Computed values

Q: What does revTPSS give for RbKZn2P2 (P-3m1, no. 164)?
A: The average electron effective mass is 0.15 m_0.

Task: estimate the DFT-PBEsol result for SrCaMgPSb (Cmc21, no. 36).
Answer: average electron effective mass 0.29 m_0

Q: What does LMBJ give for Mg4S5O3 (R3, no. 146) (remark: doubtful)?
A: The average electron effective mass is 1.98 m_0.

Q: What does rev-vdW-DF2 give for Ag2CuTaTe4 (P-42m) (remark: doubtful)?
A: The average electron effective mass is 0.94 m_0.